At the PBEsol level, BeHg4Se5 [I-4] (+0.8% biaxial strain in the (100) plane) shows a volume of 26.1 Å³ per atom.